Task: estimate the SevenNet-0 (machine-learned potential) result for strontium metaniobate [Pbam].
Answer: enthalpy of formation -2.79 eV atom⁻¹

Task: estimate the r2SCAN result for the (110) surface plane of AuRuTi2 [P4/mmm] (10.7 Å slab).
Answer: mean nearest-neighbour (NN) spacing 2.624 Å, z_max − z_min of the slab's atomic positions 8.678 Å and shortest interatomic distance 2.504 Å

Q: What does PBEsol give for neutral antisite Pt on the Zr sublattice (Pt_Zr) in MnPt2Zr [P4/mmm] (32 atoms per supercell)?
A: The density of electronic states g(E) within roughly 0.4 eV on either side of the Fermi level is 0.602 states/eV per atom, the spin polarization around the Fermi energy is -52.27 %, the net μ_spin per cell is 25.93 μB and the maximum local spin moment is 3.325 μB.

Task: estimate the HSE12 result for the (001) surface plane of LuSn2 [Cmcm] (6.4 Å slab).
Answer: work function φ 4.07 eV

Q: What does PET-OMat-S (machine-learned potential) give for a neutral V vacancy in VTa2NbC4 [R3m] (32-atom cell, from the pure elements)?
A: The formation enthalpy is 4.04 eV.

Task: estimate the PBEsol result for substitutional Co on the Pd site (Co_Pd) (4-fold site) in Ge4Pd3RhY2 [C222] (substituted fraction x = 1/9) (remark: doubtful: it relaxed to a cell whose proportions differ from the given one's by over 8%).
Answer: substitution energy 0.42 eV

Q: What does HSE06 give for Al2HfSc4 [R-3m]?
A: The calculated band gap is 0.00 eV.

Q: What does PBEsol give for the (010) surface plane of C2TiV2 [Immm] (8.0 Å slab)?
A: The specific surface energy is 2.47 J m-2.

Task: estimate the GAM result for PrSF [P4/nmm].
Answer: maximum local spin moment 2.047 μB

Q: What does LDA give for AsW [I4_1md] (remark: doubtful: it includes the strain energy of another functional's geometry)?
A: The enthalpy of formation is 0.11 eV atom⁻¹.

Q: What does PET-OMat-S (machine-learned potential) give for Co5V4 [I4/mmm]?
A: The cell volume per atom is 11.5 A^3/atom.

Q: What does v2-sregTM give for the (11-20) surface plane of Pt3Si6Ti [P3m1] (3.8 Å slab)?
A: The work function φ is 4.76 eV.

Q: What does rVV10 give for a two-dimensional crystal of H2S2Sr [P-3m1] (number of layers: 1)?
A: The calculated smallest valence-to-conduction band gap at the same k-point is 3.725 eV.

Task: estimate the HSE06 result for a neutral interstitial Cu atom (Cu_i) in Cl6IrKNi [P312] (27 atoms per supercell).
Answer: calculated largest gap near EF 0.746 eV, calculated E_LUMO − E_HOMO 0.359 eV, net μ_spin per cell 5 μB and maximum local spin moment 1.651 μB

Task: estimate the PBEsol result for Ba2SrS3 [P-3m1].
Answer: electron band mass 0.42 m_e

Q: What does r2SCAN give for the (100) surface plane of AgAu2Mn [I-4m2] (4.0 Å slab)?
A: The calculated band gap is 0.00 eV.

Q: What does r²SCAN+rVV10 give for the (010) surface plane of Cu2O4SiZn [C2/m] (7.0 Å slab)?
A: The VBM depth below vacuum is 4.88 eV.

Q: What does r²SCAN+SOC give for a neutral missing Rh atom (v_Rh) in Rh3Ta4 [P6/mmm] (28 atoms per supercell)?
A: The density of electronic states g(E) within roughly 0.4 eV on either side of the Fermi level is 0.739 states/eV per atom.

Task: estimate the LDA result for a two-dimensional crystal of S5SeSn3 [P31m] (2 layers thick) (remark: doubtful).
Answer: electron affinity (EA) 5.29 eV

Task: estimate the r²SCAN+SOC result for the (110) surface plane of Au2Mg3Zn2 [Cmmm] (11.9 Å slab).
Answer: density of electronic states g(E) within roughly 0.2 eV on either side of the Fermi level 0.341 states/eV per atom

Q: What does EAM (force field) give for the (001) surface plane of Ag5Pt2 [C2/m] (12.4 Å slab)?
A: The specific surface energy is 1.06 J m-2.

Q: What does PBEsol give for PdSb3Zr2 [P-4m2]?
A: The density of electronic states g(E) within roughly 0.4 eV on either side of the Fermi level is 0.550 states/eV per atom.

Task: estimate the r²SCAN+D3(BJ)-ATM result for the (10-10) surface plane of C2MoV [P-3m1] (12.4 Å slab).
Answer: density of electronic states g(E) within roughly 0.2 eV on either side of the Fermi level 0.649 states/eV per atom

In the lab, undoped Cu2ZnSnSe4 (tetragonal, I-4) shows a band gap of 1.0 eV.
Task: estimate the PBE0-1/3 result for substitutional Ir on the Sn site (Ir_Sn) in kesterite copper zinc tin selenide (12.5% Ir doping) (remark: doubtful: the cells may be in different spin or electronic states, so their differences needn't come from the stated change).
Answer: calculated largest gap near EF 1.254 eV